Calculated properties

| Formula | Case | Method | Remark | Ru 3d5/2 core-level shift with respect to the substrate line [eV] | Initial-state Ru 3d5/2 chemical shift referenced to the substrate signal [eV] | Final-state contribution to the Ru 3d5/2 core-level shift relative to the substrate peak [eV] |
|---|---|---|---|---|---|---|
| pristine RuAl (110) facet | surface Ru atom (bonded to 6 Al and 4 Ru, and to C of the adsorbate; 0.2 Å above the adsorbate-free surface's top heavy atom) beside reacted CF3 (split into CF (on Ru) and 2 × F (on Al and Ru)), coverage = 1.00/nm2 | r²SCAN ΔSCF on r²SCAN+rVV10 geometries | its lab check passed, but had no case like this; other products may be lower | 1.26 | 0.99 | 0.27 |